First-principles data

At the LDA + Kubo-Greenwood on PBEsol geometries level, randomly distributed substitutional In on Rh sites in cubic Rh (Fm$\bar{3}$m) (c = 2.9/100 per lattice site, no phonons, direction-averaged) shows a residual resistivity of 9.8 μΩ cm and a residual resistivity per defect concentration of 3.4 μΩ cm per % of sites.

According to LDA + Kubo-Greenwood on PBEsol geometries, randomly distributed substitutional Sc on Al sites in hexagonal Sc$_{2}$Al (P6$_{3}$/mmc) (18% of Al sites, equivalent to 5.9 per 100 total lattice sites, no thermal vibrations, isotropic average) has a residual resistivity of 166 μΩ cm and a residual resistivity per defect concentration of 28 μΩ cm per % of sites.

At the r2SCAN + Kubo-Greenwood on PBEsol geometries level, randomly placed W atoms on Al sites in Al3Sc (Pm-3m) (2.9 per 100 lattice sites, or 4% of the Al sites, atoms at rest, averaged over directions) shows a residual resistivity of 61.1 μΩ cm and a residual resistivity per defect concentration of 21 μΩ cm per % of sites.

According to PBEsol + Kubo-Greenwood, randomly distributed substitutional Ru on Mo sites in cubic Mo (Im$\bar{3}$m) (c = 3.0/100 per lattice site, no phonons, direction-averaged) has a residual resistivity of 7.3 μΩ cm and a residual resistivity per defect concentration of 2.4 μΩ cm per % of sites.

According to LDA + Kubo-Greenwood on PBEsol geometries, randomly distributed substitutional Ti on Ni sites in orthorhombic NiSi (Pnma) (12% of Ni sites, equivalent to 6.2 per 100 total lattice sites, no thermal vibrations, isotropic average) (remark: a cell changed shape, which a film might not allow) has a residual resistivity of 169 μΩ cm and a residual resistivity per defect concentration of 27 μΩ cm per % of sites.

At the LDA + Kubo-Greenwood on PBEsol geometries level, randomly placed Ir atoms on W sites in W (Im-3m) (12.0 per 100 lattice sites, atoms at rest, averaged over directions) shows a residual resistivity of 49.2 μΩ cm and a residual resistivity per defect concentration of 4.1 μΩ cm per % of sites.

At the PBEsol + Kubo-Greenwood level, randomly distributed substitutional Cl on Ni sites in cubic NiAl (Pm$\bar{3}$m) (24% of Ni sites, equivalent to 11.8 per 100 total lattice sites, no thermal vibrations, isotropic average) (remark: the lattice partly rebuilt itself on relaxing; a cell changed shape, which a film might not allow) shows a residual resistivity of 182 μΩ cm and a residual resistivity per defect concentration of 15 μΩ cm per % of sites.

According to LDA + Kubo-Greenwood on PBEsol geometries, randomly distributed substitutional Cl on Ru sites in hexagonal Ru (P6$_{3}$/mmc) (c = 3.1/100 per lattice site, no phonons, direction-averaged) has a residual resistivity of 27.3 μΩ cm and a residual resistivity per defect concentration of 8.7 μΩ cm per % of sites.